Simulation summary

| Crystal | Symmetry | System | Functional | Remark | Result |
|---|---|---|---|---|---|
| CaGeO3 wollastonite | P-1 | holes | HSE06 + spin-orbit coupling | The holes are so heavy that they may hop rather than move in bands, which the calculation assumes | maximum PF/τ at room temperature 3.7 ×10¹⁰ W/(m K² s); maximum PF/τ at 600 K 4.5 ×10¹⁰ W/(m K² s); maximum PF/τ at 900 K 5.1 ×10¹⁰ W/(m K² s) |
| Ba₃B₆O₁₁F₂ | P2₁ | conduction-band electrons | r2SCAN + spin-orbit coupling | - | maximum PF/τ at room temperature 3.2 ×10¹⁰ W/(m K² s); maximum PF/τ at 600 K 7.5 ×10¹⁰ W/(m K² s); maximum PF/τ at 900 K 11 ×10¹⁰ W/(m K² s) |
| KAuS | Cmcm | electrons | HSE06 + spin-orbit coupling | - | maximum power factor divided by relaxation time at 600 K with a Seebeck coefficient magnitude of at least 100 μV/K 11 ×10¹⁰ W/(m K² s); maximum power factor divided by relaxation time at 900 K with a Seebeck coefficient magnitude of at least 100 μV/K 24 ×10¹⁰ W/(m K² s) |
| LaAsP₄ | P2₁/m | conduction-band electrons | r2SCAN + spin-orbit coupling | The undoped crystal's own electrons and holes change the coefficient by 10 μV/K or more up to 10¹⁸ per cm³ at 300 K, up to 10¹⁹ at 600 K and up to 10²⁰ at 900 K, and the second set's often at heavier doping and lower temperature too. Those values hang on the gap, and on giving electrons and holes the same relaxation time. r2SCAN usually makes a gap too narrow. HSE06 gives these bands a gap of 0.63 eV | maximum PF/τ at room temperature 3.2 ×10¹⁰ W/(m K² s); maximum PF/τ at 600 K 11 ×10¹⁰ W/(m K² s); maximum PF/τ at 900 K 20 ×10¹⁰ W/(m K² s) |